First-principles data

Q: What does PBEsol ΔSCF on r2SCAN+rVV10 geometries give for an O atom (bonded to O) of intact adsorbed O3 on fluorinated monoclinic HfO2(-111), with 18.3 F per nm² (coverage 0.76 per nm²) (remark: its lab check passed, but had no case like this; the surface is metastable, as it has a lower form; less sure, as electrons probably drifted into a level that the hole pulls down)?
A: The O 1s core-level binding energy (CLBE, from the surface's pre-adsorption vacuum level, aligned to one measured peak) is 540.24 eV and the EB(O 1s) − EB(substrate O 1s) is 2.41 eV.